DFT results

| Compound | Case | Method | Remark | O K-edge absorption onset at a cross section of 0.25 Mb [eV] | Intensity-weighted mean energy of the O K-edge absorption (528–548 eV) [eV] | O K-edge NEXAFS peak position (1st of 4) [eV] | O K-edge XAS peak position (peak 2 of 4) [eV] | O K-edge absorption peak energy (3rd of 4 peaks) [eV] | O K-edge XAS peak position (4th of 4 peaks) [eV] |
|---|---|---|---|---|---|---|---|---|---|
| amorphous InGaZnO4 generated with a cooling rate of 270 K/ps | O atom (neighbours Zn at 1.91 Å (which has 4 O), Zn at 1.92 Å (5 O), In at 2.03 Å (5 O)), defect-free, melt-quenched sample 3, broadened by 1 eV, energy scale aligned to the experimental peak of ZnO | r2SCAN with a full core hole | such values missed their lab check; a learned potential made the glass | 531.30 | 538.58 | 534.1 | 537.1 | 539.8 | 543.3 |